Ba5ZnIn2, (010) film, about 7 Å thick (on the ordered crystal's own axes) / optB88-vdW / calculated band-gap energy: 0.00 eV
Ti5Rh4Pt intermetallic (P4/mmm) / PBEsol / near-Fermi-level density of states (DOS, window half-width ≈ 0.2 eV): 1.150 states/eV per atom
Ti2AlC MAX phase (P63/mmc), Co substituting for Ti, 1 in 16 / HSE06 / near-Fermi-level density of states (DOS, window half-width ≈ 0.4 eV): 0.325 states/eV per atom
In3N2P (P1), neutral In interstitial, 24-atom cell / HSE06 / calculated ε(lowest unoccupied) − ε(highest occupied): 0.000 eV
CaZn2AlSi (calcium zinc aluminum silicide) (I-4m2), (100) facet, 10.0 Å thin film / TASK / near-Fermi-level density of states (DOS, window half-width ≈ 0.2 eV): 0.264 states/eV per atom
WMo2S3Se3 (P3m1), neutral V_Se (site 2 of 3), pure-element reservoirs, 36-atom supercell / vdW-DF3-opt1 / E_f: 2.77 eV
Pt3AuZn4 (P4/mmm) / WC (remark: doubtful: it includes the strain energy of another functional's geometry) / ΔHf: -0.51 eV/atom
HoOH (F-43m), N substituting for O, 25% N / TASK (remark: doubtful) / net magnetic moment of the simulation cell (spin only): 16.17 μ_B / highest spin moment of any atom: 3.948 μ_B
ordered WS1.5Se0.5 (Cm), ultrathin sheet, 1 ML / HSE06@PBE (remark: doubtful) / ionisation energy: 5.90 eV
V3Co7 intermetallic (C2/m), Cr_V (next to 12 Co), 1 in every 9 substituted / PBEsol / near-Fermi-level density of states (DOS, window half-width ≈ 0.4 eV): 1.067 states/eV per atom
HfSn2S6 (hafnium tin sulfide), ultrathin sheet / HSE06 / calculated widest DOS gap near the Fermi level EF: 2.003 eV / calculated ε(lowest unoccupied) − ε(highest occupied): 2.003 eV
AgCuGa4 intermetallic (P4/mmm), Zn_Ag, 1 in every 4 substituted / r2SCAN / a: 4.100 Å / unit-cell parameter c: 6.188 Å / average nearest-neighbor distance at the 8-coordinate dopant site: 2.632 Å / per-atom volume change ΔV/V0: -0.849 %
PdAgTl2Cl6 (Fm-3m) / r²SCAN+rVV10 / near-Fermi-level density of states (DOS, window half-width ≈ 0.4 eV): 0.247 states/eV per atom
Na2FeBr4 (Cmmm) / MACE-MPA-0 (machine-learned potential) / VRH shear modulus G: 9.12 GPa / VRH-averaged elastic modulus E: 23.32 GPa / νH: 0.278
Hf2Nb3TiC6 (C2/m), (100) surface, 14.3 Å film / BEEF-vdW (remark: doubtful) / near-Fermi-level density of states (DOS, window half-width ≈ 0.2 eV): 0.371 states/eV per atom
MgZn2HgSTe3 (Pm) / TPSSh / calculated band-gap energy: 1.02 eV
V10Mn (C2/m), (001) surface, 14.6 Å film / HSE06 / near-Fermi-level density of states (DOS, window half-width ≈ 0.2 eV): 0.921 states/eV per atom
ordered InSe0.5S0.5 (Pmn2_1) / rVV10 / ΔHf: -0.54 eV/atom
BaLaNi2As2 (P-3m1) / MACE-MPA-0 (machine-learned potential) / ΔHf: -0.91 eV/atom
ordered TiIn0.8Ga0.2 (P4/mmm), (110) facet, 8.3 Å thin film / r2SCAN / work function: 4.15 eV
langasite Ba3Fe3Si2TaO14 / r²SCAN+rVV10 (remark: not the ground state) / calculated widest DOS gap near the Fermi level EF: 1.850 eV / calculated ε(lowest unoccupied) − ε(highest occupied): 1.850 eV
Ba2GeBi2 (C2/m) / PBEsol / ΔHf: -0.69 eV/atom
Cr2Pd4AgAu intermetallic (I4/mmm) / PBEsol / ΔH_mix relative to CrPd2Au (P4/mmm) and CrPd2Ag (P4/mmm): -3.391 meV per atom / νH: 0.310 / vL (polycrystal): 4.826 km/s / transverse wave speed cT in a polycrystalline solid: 2.531 km/s / Debye temperature from elastic wave velocities: 343.2 K
Ag2CuTiS4 (I-42m), neutral Ti vacancy, 40-atom cell / r2SCAN (remark: doubtful: the average over energy may be far from the value at the Fermi level itself, and can even change the other way) / near-Fermi-level density of states (DOS, window half-width ≈ 0.4 eV): 0.586 states/eV per atom
Li2InGaTe4 (lithium indium gallium telluride) (I-4), neutral Ga_Li (site 2 of 2), 40-site supercell / DSH / calculated ε(lowest unoccupied) − ε(highest occupied): 1.571 eV
Mg3Ir2RhGa3 intermetallic (P-62m), (10-10) facet, 6.3 Å thin film / PBEsol / near-Fermi-level density of states (DOS, window half-width ≈ 0.2 eV): 0.421 states/eV per atom
AuGaSe2 (gold gallium selenide) (Pna2_1), (100) facet, 10.1 Å thin film / optB86b-vdW / ionisation energy: 5.45 eV
Mn8N (manganese nitride) (Fm-3m), P_N, 1 in every 4 substituted / PET-OMat-S (machine-learned potential) / ΔE_sub: 2.27 eV
Ni2ZrSnO6 (R3), neutral Sn vacancy, 40-atom cell / r2SCAN (remark: not the ground state) / net magnetic moment of the simulation cell (spin only): 12 μ_B / highest spin moment of any atom: 1.636 μ_B
GaBAl6N4As4 (P1) / MACE-MPA-0 (machine-learned potential) (remark: doubtful: it relaxed to a cell whose proportions differ from the given one's by over 8%) / vL (polycrystal): 6.298 km/s / transverse wave speed cT in a polycrystalline solid: 3.129 km/s / Debye temperature from elastic wave velocities: 421.9 K
MoIr5 intermetallic (C2/m), (100) facet, 12.2 Å thin film / r2SCAN / near-Fermi-level density of states (DOS, window half-width ≈ 0.2 eV): 0.944 states/eV per atom
InAl5P3As3 (P3m1) / LDA (remark: doubtful: it includes the strain energy of another functional's geometry) / ΔHf: -0.28 eV/atom